Computed values

Na2O (sodium oxide) (space group P4_2/mnm); TM; calculated Eg^dir 0.934 eV
Ruddlesden–Popper Cd2K3F7; evGW@r²SCAN; calculated Eg^dir 9.559 eV; median optical transition energy 20.01 eV
Fr4CuBr3 (francium copper bromide) (space group Cmmm); HSE; calculated Eg^dir 2.816 eV; median optical transition energy 8.194 eV
SrSiV2O8 (space group P-3m1); HSEsol (remark: doubtful: the cell's symmetry or starting geometry may have kept it from a lower structure); calculated Eg^dir 4.438 eV
BiAsO4 (space group I4_1/amd), same cell size and shape as BiTaO4; r²SCAN; calculated Eg^dir 3.546 eV
Pb2Hg3ZnS6 (lead mercury zinc sulfide) (space group P3m1); B1WC; calculated Eg^dir 1.472 eV
ScInTe3 (space group Cmc21), -1.5% uniaxial strain along [100]; r²SCAN+D3(BJ); calculated Eg^dir 0.863 eV
C6H8N2 (space group P2_1/c); GW (G0W0 from r²SCAN); calculated Eg^dir 5.588 eV
ZnCu2SiS2Se2 (space group Fmm2); revM06; calculated Eg^dir 3.644 eV
BeSnPBi (space group Cc); HSE; calculated Eg^dir 0.649 eV; arithmetic mean of the Voigt and Reuss shear moduli 39.83 GPa; E_Hill 97.96 GPa; Poisson's ratio (Voigt–Reuss–Hill average) 0.230; polycrystalline longitudinal sound velocity 4.264 km s⁻¹; polycrystalline transverse sound velocity 2.526 km s⁻¹
LiAgC2 (lithium silver carbide) (space group P-6m2), +3% equibiaxial strain in (0001); HSE12; calculated Eg^dir 3.845 eV; orientationally averaged effective hole mass (harmonic average) 1.304 m_e
Ga2Al2NSb3 (space group C2); HSE; calculated Eg^dir 0.614 eV
beta-GaAgO2; HSE; calculated Eg^dir 1.927 eV; median optical transition energy 9.723 eV; vs expt.: band gap 2.18 eV (β, cristobalite structure)
C2As2F12N2Te4 (space group P2_1/c), under an applied pressure of 2 GPa; r²SCAN+rVV10; calculated Eg^dir 1.701 eV
Cu2CdSiSe3Te (space group Cm); HSE; calculated Eg^dir 1.410 eV; orientationally averaged effective hole mass (harmonic average) 0.359 m_e
Pb2SiO4 (space group Pnma); HSE; calculated Eg^dir 4.478 eV
Li2RaGeSe4 (space group I-42m), -1.6% uniaxial strain along [100]; r²SCAN; calculated Eg^dir 1.868 eV
Mg2In3GaO8 (magnesium indium gallium oxide) (space group R-3m); optPBE-vdW; calculated Eg^dir 2.147 eV
C3H12GaN (space group R3m); HSE06+D3(BJ); calculated Eg^dir 6.984 eV
BiCa2SbO6 (space group R-3); B3PW91; calculated Eg^dir 4.584 eV; median optical transition energy 8.840 eV
WOBr4 (space group I4); M11-L; calculated Eg^dir 1.478 eV
ZrSiS4 (space group I4_1/a); MGGAC; calculated Eg^dir 1.591 eV
Pb5MgSeTe5 (space group P3m1); TPSSh; calculated Eg^dir 1.149 eV
CsSbN2 (space group Fd-3m); r²SCAN; calculated Eg^dir 0.440 eV
Y3TaO7 (yttrium tantalum oxide) (space group Cmcm), strained +2.25% in shear between [001] and [100]; GGA-PBEsol; calculated Eg^dir 3.510 eV
BaPbTi2O6 (barium lead titanium oxide) (space group Pmm2); HSE; calculated Eg^dir 3.483 eV
CsRbSb2O5 (space group P1), on the lattice of CsRbBi2O5; GGA-PBEsol; calculated Eg^dir 2.946 eV
BaSeP2O8 (space group C2/m); MS0; calculated Eg^dir 3.528 eV
Ge2SnCl7F (space group Cm); LDA; calculated Eg^dir 1.693 eV
AlGa5P4Sb2 (space group Pmm2); HSE; calculated Eg^dir 1.053 eV
ZnAl2Se4 (zinc aluminum selenide) (space group R-3m); rev-vdW-DF2; calculated Eg^dir 0.985 eV; vs expt.: ZnAl2Se4 (I-4): band gap 3.5 eV (single crystal, 298 K)
ScAl6GaN8 (scandium aluminum gallium nitride) (space group P3m1); DD-RSH-CAM; calculated Eg^dir 5.198 eV; median optical transition energy 10.70 eV